Calculated properties

the fifth transition state in the aqueous cleavage of the Si-O bond of SiF3-OZr(OH)3 (a cluster model of a silicate of Zr) by water, 3 further explicit waters, in pure water, associative path; at this point: Si-O breaks by ωB97M-V/SMD//B3LYP-D4 → Wiberg index of the scissile Si–O bond to the leaving group 0.09, intrinsic atomic orbital partial charge on the central silicon atom 1.99 e, charge of the departing O atom in the intrinsic atomic orbital basis -0.82 e
fourth transition state in the aqueous cleavage of the Si-O bond of Si(OH)F2-OSi(OH)3 (a cluster model of SiO2) by F⁻ with NH4⁺, 3 further explicit waters, etchant at 1 mol/L, its parts already together, associative path; at this point: Si-O breaks by ωB97M-V/SMD//B3LYP-D4 → Wiberg index of the scissile Si–O bond to the leaving group 0.25, intrinsic atomic orbital partial charge on the central silicon atom 1.95 e, charge of the departing O atom in the intrinsic atomic orbital basis -0.86 e
fourth intermediate in the aqueous cleavage of the Si-O bond of SiF3-OSiH3 (a cluster model of SiO2) by H3PO4, 2 further explicit waters, etchant at 1 mol/L, associative path; at this point: adduct by ωB97M-V/SMD//B3LYP-D4 → Wiberg index of the scissile Si–O bond to the leaving group 0.36, intrinsic atomic orbital partial charge on the central silicon atom 1.95 e, charge of the departing O atom in the intrinsic atomic orbital basis -0.80 e
the second transition state in the aqueous cleavage of the Si-O bond of Si(OSiH3)(OH)2-OH (a cluster model of SiO2) by water (helped by H3PO4), 3 further explicit waters, etchant at 1 mol/L, associative path; at this point: Si-O breaks and 2 H transfers by ωB97M-V/SMD//B3LYP-D4 → Wiberg index of the scissile Si–O bond to the leaving group 0.36, intrinsic atomic orbital partial charge on the central silicon atom 1.89 e, charge of the departing O atom in the intrinsic atomic orbital basis -0.69 e
intermediate 2 of the H₃O⁺-assisted Si-O bond cleavage of Si(OSiH₃)₂(OH)-OH, a cluster model of SiO₂, by H₃PO₄ in water, 3 further explicit waters, etchant at 1 mol/L, its parts already together, associative path; at this point: adduct by ωB97M-V/SMD//B3LYP-D4 → Wiberg index of the scissile Si–O bond to the leaving group 0.33, intrinsic atomic orbital partial charge on the central silicon atom 1.89 e, charge of the departing O atom in the intrinsic atomic orbital basis -0.70 e
the second intermediate in the aqueous cleavage of the Si-O bond of Si(C(CH3)3)(OH)2-OSiH3 (a cluster model of a low-k film or a silane's monolayer) by H3PO4, 3 further explicit waters, etchant at 1 mol/L, associative path; at this point: adduct by ωB97M-V/SMD//B3LYP-D4 → Wiberg index of the scissile Si–O bond to the leaving group 0.42, intrinsic atomic orbital partial charge on the central silicon atom 1.76 e, charge of the departing O atom in the intrinsic atomic orbital basis -0.84 e
third intermediate along the hydrolysis pathway of SiO₂ in water, modeled as Si-O bond cleavage in the Si(OSiH₃)F₂-OSiH₃ cluster, 2 further explicit waters, in pure water, associative path; at this point: adduct by ωB97M-V/SMD//B3LYP-D4 → Wiberg index of the scissile Si–O bond to the leaving group 0.40, intrinsic atomic orbital partial charge on the central silicon atom 1.98 e, charge of the departing O atom in the intrinsic atomic orbital basis -0.85 e
the first transition state in the aqueous cleavage of the Si-O bond of Si(OH)3-OGe(OH)3 (a cluster model of SiGe's oxide) by HF2⁻ with NH4⁺, 3 further explicit waters, etchant at 1 mol/L, its parts already together, associative path; at this point: Si-F forms by ωB97M-V/SMD//B3LYP-D4 → Wiberg index of the scissile Si–O bond to the leaving group 0.74, intrinsic atomic orbital partial charge on the central silicon atom 1.92 e, charge of the departing O atom in the intrinsic atomic orbital basis -0.98 e, WBI(Si–F, forming) 0.20